Q: What does RPBE//rev-vdW-DF2 give for the reaction CpH* → (Cp)* + H* on Al/Cu-terminated θ-CuAl2(101)?
A: The transition-state energy relative to the gas-phase reactant is 0.70 eV.

Task: estimate the rev-vdW-DF2 result for the reaction HCOOH* → COOH* + H* on Ru(10-15) precovered with 2.2 TMM per nm² (1.35 nm² cell, tmm: trimethylenemethane) (remark: this method missed its lab check on clean surfaces' barriers; the layer has a lower arrangement that the search missed; the barrier may be too high, as the path starts above the reactants' lowest state; counts from the reactant's rearranged layer; the top may be too high, as its layer is in a higher form than the reactant's; the search may have missed a lower arrangement of the layer; any barrier to entering the layer is left out).
Answer: transition-state energy relative to the gas-phase reactant -0.71 eV

Task: estimate the rev-vdW-DF2 result for NbBr5(a) → NbBr4(a) + Br(a) on Si-terminated NbSi2(10-12) predosed to a coverage of 5.2 I atoms/nm² (1.53 nm² surface supercell) (remark: this method missed its lab check on clean surfaces' barriers; the saddle has no imaginary mode on a rigid slab; the surface itself rearranges; the layer rearranges into a higher form than its reference, and a lower one may exist).
Answer: transition-state energy relative to the gas-phase reactant 0.24 eV

Task: estimate the rev-vdW-DF2 result for the reaction WOF4* → WOF3* + F* on Si-terminated tetragonal WSi2(112) precovered with 12.1 O per nm² (1.24 nm² cell) (remark: this method missed its lab check on clean surfaces' barriers; the barrier may be too high, as the path starts above the reactants' lowest state; the surface itself rearranges; the layer rearranges into a higher form than its reference, and a lower one may exist; may include a further rebuilding of the surface; DFT didn't follow the whole path; an earlier saddle may be higher).
Answer: transition-state energy relative to the gas-phase reactant 0.45 eV

Q: What does rev-vdW-DF2 give for the reaction AlCpI2* → AlI2* + (Cp)* on Al-terminated Ni2Al3(10-11) (remark: this method missed its lab check)?
A: The transition-state energy relative to the gas-phase reactant is -2.27 eV.

Task: estimate the r2SCAN+rVV10//rev-vdW-DF2 result for the reaction ScCp3* → ScCp2* + (Cp)* on Al/Sc-terminated Al3Sc(111) precovered with 10.3 Sc per nm² (2.03 nm² surface supercell) (remark: the same calculation in rev-vdW-DF2 missed its lab check on clean surfaces' barriers; may include the slab's own magnetism; the program warned about an electronic state; only an estimate, as no saddle converged).
Answer: transition-state energy relative to the gas-phase reactant -3.72 eV

Q: What does optB88-vdW//rev-vdW-DF2 give for the dissociation of adsorbed N2H4 into 2 adsorbed NH2 on Mo(110) with 2.7 preadsorbed N(CH3)2 per nm² (1.12 nm² surface supercell) (remark: the same calculation in rev-vdW-DF2 missed its lab check on clean surfaces' barriers; any barrier to entering the layer is left out)?
A: The transition-state energy relative to the gas-phase reactant is -1.23 eV.

Q: What does rev-vdW-DF2 give for the reaction AlH3(N(CH3)3)* → AlH3* + N(CH3)3* on Al/Ni-terminated NiAl(110) precovered with 3.0 (EtCp) per nm² (1.64 nm² surface supercell) (remark: this method missed its lab check on clean surfaces' barriers; the layer rearranges into a higher form than its reference, and a lower one may exist; any barrier to entering the layer is left out; only an estimate, as no saddle converged)?
A: The transition-state energy relative to the gas-phase reactant is -0.48 eV.